With PBEsol on r2SCAN geometries, we obtain for Ti substituted at the Ru position in non-crystalline Ru70Ta30 (mean over sites) (remark: not checked against measurements; a learned potential made the glass; only 2 sites gave a value; sites were chosen for an easy hop of the host's atom) a binding energy to a neighbouring Ru vacancy (positive if they attract) of 0.28 eV and a barrier to hop into a neighbouring Ru vacancy of 0.21 eV.

With DFT-r2SCAN, we obtain for Rh substituted at the Ru position in non-crystalline Ru46W28N26 (mean over sites) (remark: not checked against measurements; a learned potential made the glass; only 2 sites gave a value; sites were chosen for an easy hop of the host's atom) a binding energy to a neighbouring Ru vacancy (positive if they attract) of 0.10 eV.

Calculations on Cu substituted at the Ru position in non-crystalline Ru46W28N26 (mean over sites) with PBEsol on r2SCAN geometries (remark: not checked against measurements; a learned potential made the glass; only 2 sites gave a value; sites were chosen for an easy hop of the host's atom) yield a binding energy to a neighbouring Ru vacancy (positive if they attract) of 0.25 eV.

With PBEsol on r2SCAN geometries, we obtain for W substituted at the Ru position in non-crystalline Ru70Ta30 (mean over sites) (remark: not checked against measurements; a learned potential made the glass; some hops don't start from their lowest state; sites were chosen for an easy hop of the host's atom) a binding energy to a neighbouring Ru vacancy (positive if they attract) of 0.19 eV and a barrier to hop into a neighbouring Ru vacancy of 0.28 eV.